Computed values

NaLiC2 (Imm2, #44) by MACE-MPA-0+D3(BJ) (machine-learned potential) => mixing energy relative to LiC and NaC in the Immm structure 74.44 meV/atom